Computed values

AuB4 (R-3m)
functional: MACE-MPA-0 (machine-learned potential)
frequency of the lowest Γ-point optical mode (negative values denote imaginary frequencies): 57.31 cm⁻¹

Al2BP3 (I-4m2)
functional: DFT (PBEsol)
frequency of the lowest Γ-point optical mode (negative values denote imaginary frequencies): 117.8 cm⁻¹
lattice thermal conductivity at 300 K, averaged over x, y and z: 44.89 W/m·K
κL perpendicular to c at 300 K: 48.75 W/m·K
lattice thermal conductivity (κxx + κyy + κzz)/3 at 300 K with one isotope per element: 45.22 W/m·K

LaMnFeGe2 (I-4m2)
functional: DFT (PBEsol)
frequency of the lowest Γ-point optical mode (negative values denote imaginary frequencies): 113.3 cm⁻¹

Ta4Mo (C2/m)
functional: DFT (PBEsol)
frequency of the lowest Γ-point optical mode (negative values denote imaginary frequencies): 88.18 cm⁻¹
e-ph coupling constant: 0.687
electronic mean free path ℓ at 300 K: 4.590 nm

CsAcTe2 (P6_3/mmc)
functional: DFT (PBEsol)
frequency of the lowest Γ-point optical mode (negative values denote imaginary frequencies): 23.22 cm⁻¹
ε∞ (isotropic average): 5.861
mean long-wavelength refractive index: 2.421
extraordinary minus ordinary refractive index: -0.241

ZnYGaSe2STe (P1), on the lattice of ZnInGaSe2STe
functional: DFT (PBEsol)
frequency of the lowest Γ-point optical mode (negative values denote imaginary frequencies): 43.38 cm⁻¹

ScRhAu4 (C2/m)
functional: PET-OMAD-S (machine-learned potential)
frequency of the lowest Γ-point optical mode (negative values denote imaginary frequencies): 55.25 cm⁻¹

Fr2MoOCl5 (I4mm)
functional: DFT (PBEsol)
frequency of the lowest Γ-point optical mode (negative values denote imaginary frequencies): 20.73 cm⁻¹